Computed values

orthorhombic In2B3As5 (space group Imm2) was studied in PBE+D3, where its density of states within about 0.2 eV of the Fermi level equals 0.027 states/eV per atom.
Within PET-OMat-S (machine-learned potential), hexagonal ReScC2 (space group P63/mmc) is found to have a shear modulus (Hill average) of 168.0 GPa, a Young's modulus (Hill average) of 415.5 GPa, an elastic constant C11 of 484.2 GPa, an elastic constant C12 of 176.1 GPa, an elastic constant C13 of 141.8 GPa and an elastic constant C33 of 481.8 GPa.